First-principles data

SevenNet-l3i5 (machine-learned potential) gives the ZrTiO<sub>4</sub> (001) surface in P2/c, #13 (12.7 Å thick film) a surface formation energy of 0.93 J/m². PBEsol predicts that the o-HfO<sub>2</sub> (100) surface in Pca2<sub>1</sub>, #29 (7.8 Å thick film) has a surface formation energy of 1.59 J/m².